Pd2Pt3Ag in P-3m1 by r2SCAN meta-GGA → reflectivity at 450 nm 65 %, reflectivity at 550 nm 69 %, reflectivity at 633 nm 74 %, reflectivity at 650 nm 75 %
YPdPtIn in P-3m1 by r2SCAN meta-GGA → reflectivity at 450 nm 42 %, reflectivity at 550 nm 45 %, reflectivity at 633 nm 55 %, reflectivity at 650 nm 57 %
NiCuSi in P21/m by r2SCAN meta-GGA → reflectivity at 450 nm 50 %, reflectivity at 550 nm 57 %, reflectivity at 633 nm 62 %, reflectivity at 650 nm 63 %
CaAu8 in I4/mmm by r2SCAN meta-GGA → reflectivity at 450 nm 44 %, reflectivity at 550 nm 69 %, reflectivity at 633 nm 77 %, reflectivity at 650 nm 77 %
SrLa3Ir in Imma by r2SCAN meta-GGA → reflectivity at 450 nm 46 %, reflectivity at 550 nm 54 %, reflectivity at 633 nm 54 %, reflectivity at 650 nm 53 %
YRhZn2 in Cmcm by r2SCAN meta-GGA → reflectivity at 450 nm 53 %, reflectivity at 550 nm 57 %, reflectivity at 633 nm 64 %, reflectivity at 650 nm 65 %
In3Ga2Bi2 in C2/m by r²SCAN+rVV10 → reflectivity at 450 nm 76 %, reflectivity at 550 nm 75 %, reflectivity at 633 nm 75 %, reflectivity at 650 nm 75 %
ZrCuGa in P63/mmc by r2SCAN meta-GGA → reflectivity at 450 nm 39 %, reflectivity at 550 nm 42 %, reflectivity at 633 nm 48 %, reflectivity at 650 nm 49 %
RhIr2Pt in Pmm2 by r2SCAN meta-GGA → reflectivity at 450 nm 76 %, reflectivity at 550 nm 77 %, reflectivity at 633 nm 79 %, reflectivity at 650 nm 80 %
Mg2RhBi2 in I41/amd by r²SCAN+rVV10 → reflectivity at 450 nm 48 %, reflectivity at 550 nm 59 %, reflectivity at 633 nm 61 %, reflectivity at 650 nm 61 %
Sr2Pt4AlSi3 in P-4m2 by r2SCAN meta-GGA → reflectivity at 450 nm 49 %, reflectivity at 550 nm 58 %, reflectivity at 633 nm 61 %, reflectivity at 650 nm 62 %
Sc3AlSi2 in Immm by r2SCAN meta-GGA → reflectivity at 450 nm 45 %, reflectivity at 550 nm 43 %, reflectivity at 633 nm 48 %, reflectivity at 650 nm 48 %
Mg2Sn5 in Pmmn by r2SCAN meta-GGA → reflectivity at 450 nm 78 %, reflectivity at 550 nm 78 %, reflectivity at 633 nm 79 %, reflectivity at 650 nm 80 %
PdAu2Sn6 in C2/m by r2SCAN meta-GGA → reflectivity at 450 nm 70 %, reflectivity at 550 nm 69 %, reflectivity at 633 nm 67 %, reflectivity at 650 nm 67 %
Ca2Pt2As in Immm by r2SCAN meta-GGA → reflectivity at 450 nm 36 %, reflectivity at 550 nm 50 %, reflectivity at 633 nm 56 %, reflectivity at 650 nm 57 %
Hf2Ni3AuAl2 in P3m1 by r2SCAN meta-GGA → reflectivity at 450 nm 45 %, reflectivity at 550 nm 44 %, reflectivity at 633 nm 37 %, reflectivity at 650 nm 36 %